First-principles data

HfZrO4 [Pc], N on O's site next to Si on Hf's site, polar orthorhombic phase, Hf and Zr in alternate (001) planes, charge -1, at a 4-fold site of O, C1 symmetry, local vibrational mode: the 2nd highest of 3 | PBEsol at r2SCAN's lattice (remark: its lab check passed, but had no case like this) | harmonic frequency: 869 cm-1
layered hexagonal AlN co-doped with 8.33 cat% Be and 8.33 cat% Ti, held flat, σ = 0, single SQS configuration, Al40Be4Ti4N48 | HSE06 on r2SCAN+rVV10 geometries (remark: not checked against measurements) | energy above the wurtzite phase: 158.1 meV per formula unit
rhombohedral BaO3Ti, La_Ba | DD-RSH-CAM (remark: not converged with the cell's size; this method missed its lab check on levels) | emission linewidth at 300 K for hole capture by the 0 charge state: 0.76 eV
SiH3 adsorbate on Si-terminated NiSi2(111) bearing 9.5 Cl atoms nm⁻², surface cell area 1.15 nm² | optB88-vdW//rev-vdW-DF2 (remark: the same calculation in rev-vdW-DF2 missed its lab check on clean surfaces; the surface itself rearranges; the layer rearranges into a higher form than its reference, and a lower one may exist) | formation energy relative to SiH4(g) and H2(g): 0.38 eV | change in adsorption energy relative to the clean surface (positive = weaker binding): 1.05 eV
TiI4 adsorbate on Al-terminated Al3Ti(110) bearing 17.9 Ti atoms nm⁻², surface cell area 1.4 nm² | rev-vdW-DF2 (remark: this method missed its lab check on clean surfaces; the program warned about an electronic state; it may split as it lands) | adsorption energy E_ads (negative = bound): -7.10 eV | change in adsorption energy relative to the clean surface (positive = weaker binding): -4.66 eV
bond scission step AlH(CH3)2* → Al(CH3)2* + H* on the Al/Rh-terminated (110) facet of RhAl decorated with Al adatoms at 15.8 nm⁻², surface cell area 1.01 nm² | optB88-vdW//rev-vdW-DF2 (remark: the same calculation in rev-vdW-DF2 missed its lab check on clean surfaces' barriers; the surface itself rearranges; the clean surface was searched harder than the layer; the clean surface's value is doubtful) | change in transition-state energy from the clean surface, with both energies relative to the gas: 1.07 eV
reactant complex of the gas-phase protolysis Ru(acac)2(CO)2 + HCl → Ru(acac)Cl(CO)2 + Hacac, singlet; Hacac: acetylacetone (enol), acac: acetylacetonate | PBE0-D3(BJ)//ωB97X-D3(BJ) (remark: not checked against measurements) | enthalpy at 298 K with respect to the infinitely separated reactants: -34.8 kJ/mol
N2O* dissociation to N2* and O* on the Mo(110) surface with 2.3 preadsorbed EtCp ligands per nm², surface cell area 1.75 nm² | harmonic transition-state theory on RPBE//rev-vdW-DF2 (remark: an adsorbed state may be short-lived; it may split as it lands) | log₁₀ of the forward rate constant kf (s⁻¹) at 200 °C: 12.7 | log₁₀ of the forward rate constant kf (s⁻¹) at 300 °C: 12.8 | log₁₀ of the forward rate constant kf (s⁻¹) at 400 °C: 12.8
α-Al2O3 [#167], C_Al, N↑ − N↓ equivalent to 1 μB at q = 0 and 0 μB at q = -1 | DD-r2SCAN (remark: it has rearranged away from the named sites; such values missed their lab check) | emission FWHM at 0 K for electron capture in charge state 0: 0.82 eV | emission linewidth at 0 K for hole capture by the -1 charge state: 0.98 eV
OH-terminated amorphous SiO2 (4.1 OH/nm²), reaction O-H* + O-SiMe2Cl* → (O)2SiMe2* + HCl (later ligand exchange; following O-H* + SiMe2Cl2 → O-SiMe2Cl* + HCl; the grafted Si is bonded to one O of the surface), 1.45 nm² surface cell | r2SCAN+rVV10 (remark: one patch of a glass that a learned potential made) | r(Si-O), bond formed, in the product geometry: 1.68 Å | r(H-O), bond formed, in the product geometry: 0.97 Å
amorphous In-Ga-Zn oxide (In:Ga:Zn = 4:1:1), O atom (bonded to 1 In, 1 Ga and 2 Zn; 3.61 Å from the defect) at an O vacancy holding one H (charge -1; as H on metal; the missing O was bonded to 2 In, 1 Ga and 1 Zn; nearest metals In at 1.7 Å, Ga at 1.8 Å, Zn at 2.3 Å, In at 2.5 Å and Zn at 3.8 Å) | HSE06 on r2SCAN geometries (remark: such values missed their lab check; a learned potential made the glass; metals trap two of the electrons, and in HSE06 such forms are almost never as stable as charge +1) | ¹⁷O quadrupole coupling constant (C_Q): -3.22 MHz
ZnEt2 adsorbed on AlN(0001), with three F for every four top Al atoms, non-dissociative adsorption, θ = 1.00 nm⁻² | RPBE-D3//r2SCAN+rVV10 (remark: not checked against measurements; the slab has an unscreened polarization field; at best metastable, as a reacted form is lower in r2SCAN+rVV10; a bond of the surface opens) | adsorption energy (negative if bound): -2.00 eV